orthorhombic AuLaO3 (space group Ama2)
functional: r²SCAN
50th-percentile optical transition energy: 6.514 eV

Mn2SSe2, 2D slab, 180°-twisted bilayer, Se-on-Se stacking
functional: HSE06
calculated band gap: 0.00 eV